a free-standing (001) film of 6 cation layers cut from polar orthorhombic (Pca21) ZrO2, polar axis c, 1×2 cell, with 2 × (OH⁻ added on the positive face and H⁺ added on the negative face), doped with 1 Ta for Zr and 1 N for O per 53 Å² cell, dopants in the outermost cation layer at the polarization's positive face by r2SCAN on r2SCAN+rVV10 geometries (remark: not checked against measurements; includes a lasting rearrangement of the host; sensitive to the arrangement of H) -> change in vacuum-level offset upon doping (positive-polarization face minus negative-polarization face) -0.12 eV
freestanding (101)-oriented tetragonal ZrO2 (P42/nmc) thin film with a thickness of 6 cation layers, indexed on a 3.6 × 3.6 × 5.2 Å cell, with 2 H2O taken up on each face, doped with 1 La for Zr and 1 interstitial H per 45 Å² cell, dopants in the outermost cation layer by LDA on r2SCAN+rVV10 geometries (remark: not checked against measurements; includes a lasting rearrangement of the host; sensitive to the arrangement of H) -> doping-induced shift of the dopant-side vacuum level relative to the far-side vacuum level -0.45 eV
polar o-phase (Pca21) ZrO2 (111) film with 6 layers of metal ions and vacuum on both sides, polar axis c, with 1 × (OH⁻ added on the positive face and H⁺ added on the negative face), doped with 1 Al for Zr and 1 interstitial H per 46 Å² cell, dopants in the outermost cation layer at the polarization's positive face by r2SCAN on r2SCAN+rVV10 geometries (remark: not checked against measurements; sensitive to the arrangement of H) -> change in vacuum-level offset upon doping (positive-polarization face minus negative-polarization face) 0.27 eV
freestanding (101)-oriented tetragonal Hf0.5Zr0.5O2 (P42/nmc) thin film with a thickness of 6 cation layers, indexed on a 3.6 × 3.6 × 5.2 Å cell, Hf and Zr in alternate planes, with 2 H2O taken up on each face, doped with 1 La for Hf and 1 interstitial H per 45 Å² cell, dopants in the outermost cation layer at the face with the higher vacuum level before doping by LDA on r2SCAN+rVV10 geometries (remark: not checked against measurements; sensitive to the arrangement of H) -> change with doping in E_vac(high) − E_vac(low), with high and low denoting the faces as ranked before doping -0.81 eV